Simulation summary

* Zr4N5 (I4/m): PET-OMAD-S (machine-learned potential) bulk modulus 203 GPa